Simulation summary

HfZrCo2Zn (space group Imm2) | HSE06 | mean atomic volume 15.4 Å^3/atom
ordered AlP0.75Sb0.25 (space group Amm2, #38), +2% uniaxial strain along [100] | vdW-DF3-opt2 | mean atomic volume 22.9 Å^3/atom